First-principles data

According to r2SCAN, a neutral vacancy on the Ba sublattice in BaBF$_{10}$P (P$\bar{6}$2m) (2d (1/3, 2/3, z) with z = 0.5, Ba-rich chemical potentials) has a defect formation energy of 16.04 eV. According to r2SCAN+rVV10, a neutral vacancy on the Ag sublattice in GaCd$_2$AgTe$_4$ (I$\bar{4}$2m) (at the Ag-rich extreme) has a defect formation energy of 0.67 eV. According to r2SCAN, a neutral vacancy on the Ba sublattice in orthorhombic BaGeO$_3$ (at the Ba-rich extreme) has a defect formation energy of 11.09 eV. At the r2SCAN level, a neutral Ni vacancy in Ni2Ga (P63/mmc) (site 2c at 1/3 2/3 0.25, Ni-rich) (remark: Another defect let the crystal relax to a form that is 6 meV per atom lower, so the crystal may be unstable, though in a metal so small a gain may come from the sampling of k-points) shows a defect formation energy of -0.07 eV.